DFT results

Calculations on C20H14N4 (space group P-1) (P = 1.5 GPa) with SCC-DFTB+LJ (tight binding) (remark: doubtful) yield a hole effective mass mh* harmonically averaged over directions of 7.183 m_0. Calculations on LiZn2GaO4 (space group I-42m) with DFT (r2SCAN) yield a hole effective mass mh* harmonically averaged over directions of 0.870 m_0. Calculations on PbCd2SeTe2 (space group P3m1) with DFT (r2SCAN) yield a hole effective mass mh* harmonically averaged over directions of 0.487 m_0. Calculations on Sr2Ca2MgCdP4 (space group Cm) with DFT (PBEsol) yield a hole effective mass mh* harmonically averaged over directions of 0.381 m_0. Calculations on MgSnSeTe (space group P6_3mc) with vdW-DF yield a hole effective mass mh* harmonically averaged over directions of 0.461 m_0. Calculations on Ag2PbSnO4 (space group P-6m2) with DFT (r2SCAN) yield a hole effective mass mh* harmonically averaged over directions of 0.731 m_0. Calculations on C16H10ZnN4O2 (space group P-1) (at 1 GPa) with LAK yield a hole effective mass mh* harmonically averaged over directions of 1.971 m_0. With vdW-DF2, we obtain for C12H4I4Te2S4 (space group P-1) (remark: doubtful) a hole effective mass mh* harmonically averaged over directions of 2.570 m_0. With rMS-RPBEl, we obtain for C10H6B2F4N4 (space group C2/m) (remark: doubtful) a hole effective mass mh* harmonically averaged over directions of 2.479 m_0. With rev-vdW-DF2, we obtain for GaAlSe3 (space group Cmc21) (-1.2% biaxial strain in the (010) plane) a hole effective mass mh* harmonically averaged over directions of 1.394 m_0, an elastic strain energy of 3.081 meV/atom and an avg. in-plane stress (+ = tension) of -1.734 GPa. Calculations on V2WO8 (space group Cmm2) ((001) biaxial strain, ε = +0.5%) with DFT (r2SCAN) yield a hole effective mass mh* harmonically averaged over directions of 1.876 m_0, an elastic strain energy of 0.732 meV/atom and an avg. in-plane stress (+ = tension) of 2.044 GPa. With rSCAN, we obtain for Cs4CdSc2Cl12 (space group R-3m) (remark: doubtful) a hole effective mass mh* harmonically averaged over directions of 1.863 m_0. With PBEsol+D3, we obtain for RbK4CuSb2 (space group R-3m) a hole effective mass mh* harmonically averaged over directions of 0.826 m_0, an elastic tensor component C11 of 36.41 GPa, an elastic tensor component C12 of 14.86 GPa, an elastic tensor component C13 of 5.16 GPa and an elastic tensor component C33 of 44.32 GPa. With WC, we obtain for Rb3TcO4 (space group I-42m) (-2% uniaxial deformation along [100]) (remark: doubtful) a hole effective mass mh* harmonically averaged over directions of 6.589 m_0. With r2SCAN+D3(BJ), we obtain for C14H8S2 (space group P2_1/c) (P = 2 GPa) a hole effective mass mh* harmonically averaged over directions of 1.862 m_0. With rSCAN, we obtain for KBaP (space group F-43m) ((110) biaxial strain, ε = +2.4%) (remark: doubtful) a hole effective mass mh* harmonically averaged over directions of 1.370 m_0. Calculations on ZrSnSe2S2 (space group P-4) ((110) biaxial strain, ε = +2.4%) with DFT (r2SCAN) (remark: doubtful) yield a hole effective mass mh* harmonically averaged over directions of 1.948 m_0. Calculations on RaMgBiH (space group P3m1) with DFT (PBEsol) yield a hole effective mass mh* harmonically averaged over directions of 0.682 m_0, a polycrystalline shear modulus in the Voigt-Reuss-Hill approximation of 22.49 GPa, a Young's modulus E in the Hill approximation of 54.89 GPa, an elastic tensor component C11 of 78.26 GPa and an elastic tensor component C12 of 25.32 GPa. Calculations on anatase TiO2 (space group I41/amd) with DFT (PBEsol) yield a hole effective mass mh* harmonically averaged over directions of 1.418 m_0. In experiments on it, the hole mass is 0.8 m_e (anatase, 298 K). With DFT (PBEsol), we obtain for Nb2Ir2GaBi (space group I-42d) (cell parameters taken from Nb2Co2GaBi) a hole effective mass mh* harmonically averaged over directions of 0.380 m_0, a polycrystalline shear modulus in the Voigt-Reuss-Hill approximation of 81.55 GPa, a Young's modulus E in the Hill approximation of 226.1 GPa, an elastic tensor component C11 of 426.4 GPa and an elastic tensor component C12 of 283.0 GPa. Calculations on Mg2PbZn2Te5 (space group I-4m2) with DFT (PBEsol) yield a hole effective mass mh* harmonically averaged over directions of 0.771 m_0. Calculations on CsLuCl2Br2 (space group R3m) (at 1 GPa) with rev-vdW-DF2 yield a hole effective mass mh* harmonically averaged over directions of 1.488 m_0. With DFT (r2SCAN), we obtain for Ca4Zr3O10 (space group I4/mmm) (P = 6 GPa) a hole effective mass mh* harmonically averaged over directions of 1.373 m_0. With r2SCAN+rVV10, we obtain for SiCl4 (space group I-43m) (P = 1.5 GPa) a hole effective mass mh* harmonically averaged over directions of 1.525 m_0 and a median of the optical transition energies of 10.75 eV. Calculations on SiO2 (space group P2_12_12_1) ((010) biaxial strain, ε = +1%) with BEEF-vdW yield a hole effective mass mh* harmonically averaged over directions of 1.885 m_0. With HSE06+D3(BJ), we obtain for C4H5BrClN3 (space group P-1) (at 1 GPa) (remark: doubtful) a hole effective mass mh* harmonically averaged over directions of 1.426 m_0. With GFN1-xTB (tight binding), we obtain for Ti3SnO8 (space group P2) (+1.5% strain along [100], no Poisson relaxation) a hole effective mass mh* harmonically averaged over directions of 1.228 m_0, an elastic strain energy of 1.573 meV/atom and an axial stress under uniaxial loading (tensile positive) of 3.637 GPa. Calculations on AgGaTe2 (space group I-42d) (+0.5% biaxial strain in the (001) plane) with MS-PBEl yield a hole effective mass mh* harmonically averaged over directions of 0.118 m_0. With DFT (PBEsol), we obtain for HfGeN2O (space group Cc) (-0.5% biaxial strain in the (001) plane) (remark: doubtful) a hole effective mass mh* harmonically averaged over directions of 2.924 m_0. With DFT (r2SCAN), we obtain for Ba2MgF6 (space group I4/mmm) (remark: doubtful) a hole effective mass mh* harmonically averaged over directions of 3.475 m_0. Calculations on Sb4TeSe3Cl4 (space group P3m1) ((0001) biaxial strain, ε = -0.8%) with rVV10 (remark: doubtful: two programs disagree under rVV10) yield a hole effective mass mh* harmonically averaged over directions of 0.855 m_0. With DFT (r2SCAN), we obtain for Pb3ZrTi2O9 (space group P4/mmm) (P = 3 GPa) a hole effective mass mh* harmonically averaged over directions of 0.454 m_0.